Computed values

1. SrCa5Se6 [P-62m]: MACE-MPA-0 (machine-learned potential) shear modulus (VRH average) 28.61 GPa, polycrystalline Young's modulus (Hill) 71.01 GPa, largest normal-mode wavenumber at the simulation cell's Brillouin-zone center 244.9 cm^-1, energy relative to the composition-weighted average of CaSe and SrSe in their P63/mmc forms 5.133 meV atom⁻¹, isotropic Poisson ratio (VRH) 0.241, polycrystalline longitudinal sound velocity 4.690 km/s
2. Ag8Al3 [C2/m]: PBEsol density of states within about 0.4 eV of the Fermi energy 0.263 states/eV per atom
3. RbInAs [C2/m], Pb substituting for In, 1 in 12: SCAN+rVV10 (remark: doubtful: it includes the strain energy of another functional's geometry) substitutional energy 0.9 eV
4. Heusler FeCo2Ge, Sb_Ge, 1 in every 8 substituted: r2SCAN density of states within about 0.4 eV of the Fermi energy 0.312 states/eV per atom, total spin magnetic moment of the cell 49 μ_B, largest local spin magnetic moment μ_spin 3.178 μ_B
5. PtNi3Ge4 [Pm]: r2SCAN density of states within about 0.4 eV of the Fermi energy 0.315 states/eV per atom
6. L12 TiPd3, substitutional vanadium on the Ti site, 1 in every 8 substituted: HSE06 (remark: doubtful) density of states within about 0.4 eV of the Fermi energy 0.148 states/eV per atom, total spin magnetic moment of the cell 1.998 μ_B
7. ZrCo2Zn [Fm-3m], neutral Zr vacancy, 32-atom cell: PBEsol density of states within about 0.4 eV of the Fermi energy 0.814 states/eV per atom
8. W2TiVO8 [P2/m], neutral Va_O (next to 2 V and 1 W), 24-atom host supercell: HSE12s (remark: not the ground state; doubtful: the run may have ended in a false, metastable or unconverged electronic or spin state) total spin magnetic moment of the cell 6.5 μ_B, largest local spin magnetic moment μ_spin 2.007 μ_B
9. Cs2SnCl3Br [I4mm], (100) surface, 13.7 Å film: PBEsol+D3 calculated bandgap 1.9 eV
10. Co2PtNiAl4 [R-3m], neutral Co_Ni, 32-atom host supercell: PBEsol density of states within about 0.4 eV of the Fermi energy 0.506 states/eV per atom, spin polarisation near the Fermi level -7.03 %, total spin magnetic moment of the cell 5.343 μ_B, largest local spin magnetic moment μ_spin 0.671 μ_B
11. (0001)-oriented Mg2Sc2Ag3 surface [R-3m], slab thickness = 7.1 Å: r2SCAN surface energy per unit area 0.8 J m⁻²
12. ZrPtPdIn [F-43m], (110) surface, 4.6 Å film: HSE12+SOC density of states within about 0.2 eV of the Fermi energy 0.506 states/eV per atom
13. (11-20)-oriented InGa4P4As surface [R3m], slab thickness = 7.9 Å: HSE06 average nearest-neighbor distance 2.368 angstrom, vertical distance between the film's topmost and bottommost nuclei 6.787 angstrom, minimum interatomic distance 2.323 angstrom
14. NaBa3Ta2O9 [P-3m1], neutral Na-on-Ba antisite (site 1 of 2), 30-atom cell: LDA density of states within about 0.4 eV of the Fermi energy 0.663 states/eV per atom
15. LiAlTe2 [I-42d], (110) surface, 15.7 Å film: r2SCAN surface energy per unit area 0.4 J m⁻²
16. La2Y2Zr3O12 [R-3], Lu substituting for La, 1 in 4: PET-MAD-S 1.6 (machine-learned potential) substitutional energy 0.2 eV
17. ZrNi5Si [P4/mmm], neutral Si interstitial, 28-atom cell, from the pure elements: HSE06 (remark: doubtful: it includes the strain energy of another functional's geometry) energy of formation -0.4 eV
18. NaSrAs [F-43m], neutral Li_i, 24-atom host supercell: r2SCAN max. displacement of host atoms 2.886 angstrom
19. ZrTaSi [I4/mmm]: GAM (remark: doubtful: it includes the strain energy of another functional's geometry) E_form -0.8 eV/atom
20. (001)-oriented NaSO4 surface [P-1], slab thickness = 11.5 Å: HSE06 ionization energy 8.5 eV
21. L12 Mg3In [Pm-3m]: MS2 density of states within about 0.4 eV of the Fermi energy 0.391 states/eV per atom
22. MgZnSSe [Pm]: PBEsol density 3.707 g/cc, average nearest-neighbor distance 2.394 angstrom, unit-cell parameter a 5.665 angstrom, b-axis length 3.980 angstrom, unit-cell edge length c 7.974 angstrom, lattice parameter β (conventional cell) 90.02 degrees
23. Ca2GaAl2 [C2/m]: r2SCAN density of states within about 0.4 eV of the Fermi energy 0.410 states/eV per atom
24. HfCoSi [Pnma], Nb_Hf, 1 in every 8 substituted: r²SCAN+SOC density of states within about 0.4 eV of the Fermi energy 0.620 states/eV per atom